Simulation summary

Formula & Case & Theory & Average S–Ga bond length over 3 bonds to the defect S [Å] \\
\hline
GaN (gallium mononitride) & pair made of S replacing N and Mn replacing Ga, charge 0, Cs symmetry & HSE06 at r2SCAN's lattice & 2.235 \\